First-principles data

Crystal, Space group, Method, Band center of the strongest IR absorption [1/cm], Infrared intensity I_IR of the strongest IR-active phonon [km/mol], IR intensity summed over all modes [km/mol], Highest polar LO phonon frequency [1/cm]
X2 phase Y₂SiO₅, -, DFT-r2SCAN, 969, 878, 6473, 1050
NH₄BePO₄, Pna2₁, DFT-r2SCAN, 3171, 1493, 9562, 3437
Ba₃AgBiO₆, R-3c, DFT-r2SCAN, 263, 1478, 6877, 538
AgGaTeSe, I2₁2₁2₁, r2SCAN+rVV10 and r2SCAN, 224, 146, 600, 248
AgPb₄O₄Cl, P4/n, r2SCAN+rVV10 and r2SCAN, 379, 2390, 6621, 520
Ca₂Cu₃O₅, Cmmm, r2SCAN and HSE06, 581, 1129, 5921, 712
α-MgH₂, P4₂/mnm, DFT-r2SCAN, 564, 2059, 5717, 1427
Ca₂MgS₃, P-3m1, DFT-r2SCAN, 236, 1384, 2946, 368
CaGd₂O₄, Pnma, r2SCAN and HSE06, 224, 1176, 5888, 631
alpha-BiTaO₄, -, DFT-r2SCAN, 523, 1690, 9693, 766
Rb2TeSe4, C2/m, r2SCAN+rVV10 and r2SCAN, 97, 427, 925, 256
NiPdV₂O₈, P-3m1, r2SCAN+U and HSE06, 680, 12188, 15640, 1065
Rb₃Mo₂Br₉, P6₃/mmc, r2SCAN+U+rVV10 and HSE06, 248, 346, 839, 260
CaAgSeF, P4/nmm, DFT-r2SCAN, 237, 489, 1332, 412
Ca2FeN2, C2/m, r2SCAN and HSE06, 577, 1412, 4011, 713
BiSc2TaO8, Cmmm, DFT-r2SCAN, 323, 5341, 15858, 747
TiV₃O₉, Cc, r2SCAN+U and HSE06, 775, 3419, 30875, 1018
HfNb(PO₄)₃, R3c, DFT-r2SCAN, 907, 6333, 25335, 1269
BaAs2F8, C2/m, r2SCAN+rVV10 and r2SCAN, 290, 1201, 2904, 682
ZnSeO3, Pnma, DFT-r2SCAN, 646, 680, 2928, 798
ZnAl2Te4, P-42m, r2SCAN+rVV10 and r2SCAN, 269, 995, 1746, 374
Mg₃Si₄O₁₀(O₂), Cc, r2SCAN+rVV10 and r2SCAN, 929, 2002, 12102, 1166
YTa(PO₄)₂(SO₄), Cc, DFT-r2SCAN, 831, 2411, 20008, 1335
Bi3SbO7, P-1, DFT-r2SCAN, 289, 1026, 11282, 712
Pb₂ZrTiO₆, Cm, DFT-r2SCAN, 210, 2071, 14765, 722
perovskite CaCrO₃, -, r2SCAN+U and PBEsol+U, 235, 2913, 9353, 676
Er₂Ru₂O₇, Fd-3m, PBEsol+U, 586, 5108, 11119, 699
HgCd₂S₃, Cc, r2SCAN+rVV10 and r2SCAN, 214, 607, 1902, 299
Sr₃Mg₂Cu₂As₄, P-3m1, DFT-r2SCAN, 271, 852, 2691, 302
Zn₃GaAlSe₆, R3, DFT-r2SCAN, 347, 572, 2387, 363
Mg₃VO₄, Cmmm, PBEsol+U, 405, 1145, 4640, 679
Sr2GeSe4, P21, r2SCAN+rVV10 and r2SCAN, 280, 206, 1248, 308